First-principles data

When a vacancy on the titanium sublattice in tetragonal strontium titanate (charge -1, spin 1/2, about C1 symmetry, nucleus: Sr with 12 O at 2.50 to 2.94 Å, 2.5 Å from the atom with the most spin) is calculated with PBEsol on HSE06 geometries (remark: this charge is never the stable one; the state is in doubt; some of the distortion may be the host's own; the isotropic part lacks core polarization), the a_iso(⁸⁷Sr) is 0.17 MHz and the b(⁸⁷Sr) (hyperfine convention A∥ = a + 2b) is -0.44 MHz.